DFT results

HfTa2MoC4 (space group I-4m2)
functional: DFT (PBEsol)
density of states within about 0.4 eV of the Fermi level: 0.371 states/eV per atom
shear modulus (Hill average): 212.2 GPa
Young's modulus (Hill average): 521.6 GPa
elastic constant C11: 701.9 GPa
elastic constant C12: 131.7 GPa
elastic constant C13: 126.4 GPa